crystal; space group; system; functional; remark; result
Fe3CoB2; Fmm2; -; r2SCAN; -; enthalpy of formation -0.24 eV/atom
Cd2Si2P3Sb; C2; -; mTASK; -; computed lowest direct band-gap energy E_dir 1.850 eV
Ti3Cu4Sn2; P-62m; -; LDA; -; enthalpy of formation -0.16 eV/atom
Nb4TaCN4; P-6m2; -; HSE06; -; computed band gap 0.00 eV
TaMoGe2Si2; Amm2; -; mBEEF; -; enthalpy of formation -0.24 eV/atom
Pb4HgSTe4; R3m; -; PBEsol; -; enthalpy of formation -0.15 eV/atom
ordered CdS0.75Te0.25; R3m; -; HISS+SOC; -; atomic volume 27.2 Å³/atom
TiO; P-6m2; -; r2SCAN; -; frequency of the lowest Γ-point optical mode (negative values denote imaginary frequencies) 457.0 cm-1
gamma-CsPbI3; -; biaxial ε_∥ = -1%, (001) plane; DD-RSH-CAM; -; computed lowest direct band-gap energy E_dir 3.866 eV
ZrTa2Al4; I4/mmm; -; PBEsol; -; "G_VRH 95.94 GPa; aggregate Young's modulus Y (VRH) 235.2 GPa; elastic tensor component C11 244.1 GPa; elastic tensor component C12 107.9 GPa; elastic tensor component C13 76.95 GPa; elastic tensor component C33 273.7 GPa"
LiBSiS4; I-4; -; PBEsol; -; "hole effective mass (harmonic mean over directions) 0.614 m_e; G_VRH 24.95 GPa; aggregate Young's modulus Y (VRH) 63.87 GPa; elastic tensor component C11 82.72 GPa; elastic tensor component C12 17.65 GPa"
BaPt2Au3; Cmmm; -; PBEsol; -; enthalpy of formation -0.49 eV/atom
antiperovskite Ca3SnO; -; biaxial ε_∥ = +1.5%, (111) plane; PBEsol; -; frequency of the lowest Γ-point optical mode (negative values denote imaginary frequencies) 105.8 cm-1
RbGaH4; F-43m; +1% biaxial strain in the (111) plane; HSE06; -; computed lowest direct band-gap energy E_dir 6.078 eV
Al4P3As; Amm2; -4.5% biaxial strain in the (010) plane, other dimensions held; r2SCAN; -; computed lowest direct band-gap energy E_dir 1.162 eV
HfV3P2; I4mm; +0.75% biaxial strain in the (110) plane; PET-OMAD-S (machine-learned potential); without LO-TO splitting; highest Γ-point phonon frequency 406 cm-1